Computed values

According to B2GP-PLYP-D3(BJ)//ωB97X-D3(BJ), the gas-phase dissociative ionization e⁻ + SiH2Et2 → SiH2Et + C2H5⁺ + 2 e⁻ (remark: not checked against measurements) has a thermochemical threshold at 0 K of 11.64 eV.